First-principles data

According to hybrid DFT (HSE06), a (100)-oriented marcasite-type RuN2 surface (6.1 Å thin film) has an E_vac − E_F of 4.69 eV.

At the DFT (r2SCAN) level, a neutral Ge vacancy (site 5 of 8) in SnGe8C (Cm) (30-atom cell) shows a max. displacement of host atoms of 2.116 Å.

According to EAM (force field), Ti4Co3Pd (R-3m) has a compression modulus of 134 GPa.

At the DFT (PBEsol) level, a (110)-oriented Ga2Co4Ca3 surface (C2/m, #12) (7.6 Å thin film) shows a DOS near E_F (about ±0.2 eV) of 0.890 states/eV per atom, a spin polarization near the Fermi level of -28.71 % and a highest spin moment of any atom of 1.065 μ_B.